Simulation summary

According to HSE06 on r²SCAN geometries, an O atom (bonded to 1 In and 3 Zn; 2.69 Å from the defect) at an O vacancy (charge 0; the missing O was bonded to 1 In and 3 Zn; nearest metals Zn at 1.6 Å, Zn at 2.1 Å, Zn at 2.3 Å, In at 2.6 Å and Zn at 3.3 Å) in amorphous indium-zinc oxide (1:5 In:Zn) (remark: such values missed their lab check; a learned potential made the glass) has a quadrupole coupling C_Q of ¹⁷O of 3.34 MHz. According to r2SCAN, an O atom (bonded to 1 Ga and 2 Zn; 3.71 Å from the defect) at an O vacancy holding two H (charge 0; as two H on metals; the missing O was bonded to 2 Ga and 1 Zn; nearest metals Ga at 1.8 Å, Ga at 2.1 Å, Zn at 2.1 Å, Ga at 3.5 Å and Zn at 3.7 Å) in amorphous gallium-zinc oxide (1:1 Ga:Zn) (remark: such values missed their lab check; a learned potential made the glass) has a quadrupole coupling C_Q of ¹⁷O of 4.34 MHz and a field-gradient asymmetry η of 0.58. At the r2SCAN level, an O atom (bonded to 2 In and 1 Ga; 3.14 Å from the defect) at an O vacancy (charge 0; the missing O was bonded to 1 In and 2 Ga; nearest metals In at 1.8 Å, Ga at 1.8 Å, Ga at 3.0 Å, Ga at 3.1 Å and Ga at 3.5 Å) in amorphous indium-gallium oxide (1:5 In:Ga) (remark: such values missed their lab check; a learned potential made the glass) shows a quadrupole coupling C_Q of ¹⁷O of -3.85 MHz and a field-gradient asymmetry η of 0.50. At the r2SCAN level, an O atom (bonded to 4 In; 3.78 Å from the defect) at interstitial H (charge -1; as a hydroxyl; nearest metals In at 2.5 Å, In at 2.7 Å, In at 2.8 Å, In at 2.8 Å and In at 3.1 Å) in amorphous indium-zinc oxide (1:1 In:Zn) (remark: such values missed their lab check; a learned potential made the glass; it may ionize in a larger cell; metals trap two of the electrons, and in HSE06 such forms are almost never as stable as charge +1) shows a quadrupole coupling C_Q of ¹⁷O of -3.10 MHz and a field-gradient asymmetry η of 0.81. At the LAK on r²SCAN geometries level, an O atom (neighbours In at 2.06 Å (which has 5 O), In at 2.08 Å (5 O), In at 2.08 Å (5 O); 2.52 Å from the defect) at an O vacancy (charge +2; the missing O was bonded to 4 In; nearest metals In at 2.4 Å, In at 2.4 Å, In at 2.4 Å, In at 2.5 Å and In at 3.1 Å) in In₂O₃ in the amorphous state (remark: such values missed their lab check; a learned potential made the glass) shows a quadrupole coupling C_Q of ¹⁷O of 3.57 MHz and a field-gradient asymmetry η of 0.54. At the HSE06 on r²SCAN geometries level, an O atom (bonded to 3 In and 1 Zn at 2.06 to 2.30 Å) in a-InGaZnO (In:Ga:Zn = 2:3:1) (quenched structure 8, no defects) (remark: such values missed their lab check; a learned potential made the glass) shows a quadrupole coupling C_Q of ¹⁷O of -2.53 MHz. According to HSE06 on r²SCAN geometries, an O atom (bonded to 2 In and 1 Zn; to 2 In and 2 Zn without the defect; 3.98 Å from the defect) at interstitial H (charge -1; as a hydroxyl; nearest metals Zn at 2.3 Å, Zn at 2.4 Å, In at 2.4 Å, Zn at 2.5 Å and Ga at 3.3 Å) in a-InGaZnO (In:Ga:Zn = 2:1:2) (remark: such values missed their lab check; a learned potential made the glass; it may ionize in a larger cell; metals trap two of the electrons, and in HSE06 such forms are almost never as stable as charge +1) has a quadrupole coupling C_Q of ¹⁷O of 4.16 MHz. According to LAK on r²SCAN geometries, an O atom (of a hydroxyl; neighbours Zn at 1.92 Å (which has 4 O), In at 2.18 Å (7 O), In at 2.57 Å (6 O); H at 0.993 Å; 0.99 Å from the defect) at an O vacancy holding two H (charge +2; as one H on metal and a hydroxyl; the missing O was bonded to 1 In and 2 Zn; nearest metals Zn at 1.9 Å, Zn at 2.0 Å, In at 2.1 Å, In at 3.3 Å and Ga at 3.4 Å) in a-InGaZnO (In:Ga:Zn = 3:1:2) (remark: such values missed their lab check; a learned potential made the glass; the sign means little, as η is near 1) has a quadrupole coupling C_Q of ¹⁷O of -5.23 MHz and a field-gradient asymmetry η of 0.81.